DFT results

wurtzite AlN alloyed with Sc at 25% of cation sites, with Sc filling contiguous (0001) planes in turn, Al$_{36}$Sc$_{12}$N$_{48}$ supercell, cell relaxed to zero stress, no domain walls by DFT-LDA => piezoelectric constant e$_{33}$ 1.59 C/m², piezoelectric constant e$_{31}$ -0.54 C/m², piezoelectric constant e$_{15}$ -0.44 C/m², piezoelectric stress constant e$_{31}$,f of a clamped thin film -1.22 C/m²
monoclinic AlCu in C2/m, copper-on-aluminum-site plus aluminum monovacancy pair, angle between the a and c axes of 125° by r2SCAN meta-GGA (remark: not checked against measurements; its lowest form is Cu vacancy plus 2 × Cu on Al's site; a lower path may exist; the path runs obliquely to this direction) => activation volume of migration along the c axis 6.3 Å^3, attempt frequency ν* along the c axis (Vineyard) 5.1 THz, absolute value of the imaginary vibrational frequency at the transition state for the jump along the c axis 3.0 THz